Simulation summary

According to PET-MAD-S 1.6 (machine-learned potential), Zn4Se3S (P-43m) has a highest zone-centre vibration of the computed cell of 280.5 cm⁻¹ and an energy of mixing from ZnS and ZnSe in the F-43m structure of 7.934 meV/atom. According to SevenNet-0 (machine-learned potential), the ScAuGe(11-20) surface (P6_3mc, no. 186) (slab thickness = 4.4 Å) has a surface energy of 1.00 J/m2. At the GGA-PBE level, WMoN (P2/m, no. 10) shows a formation energy of -0.17 eV/atom. According to rev-vdW-DF2, a neutral vacancy on the titanium sublattice (V_{Ti}) (next to 6 C) in Ti2CN (R-3m, no. 166) (32-atom cell, chemical potentials of the pure elements) (remark: doubtful: it includes the strain energy of another functional's geometry) has a formation energy of 7.85 eV. According to r2SCAN+D3(BJ), body-centered cubic elemental magnesium has a Poisson's ratio (Hill average) of 0.354. In the lab, Mg (P63/mmc) shows a Poisson's ratio of 0.29 (isotropic). According to GGA-PBE, a neutral Ta-on-Nb antisite in Ta2NbN3 (P-6) (36-atom cell, from the pure elements) has a formation energy of -0.01 eV. According to SevenNet-l3i5 (machine-learned potential), the Ga3Al2P4As(100) surface (Imm2, no. 44) (slab thickness = 7.9 Å) has a surface energy of 0.76 J/m2. At the r2SCAN+rVV10 level, Sn2SiGeO8 (Immm, no. 71) shows a hole mass (harmonic mean over directions) of 1.472 m_e.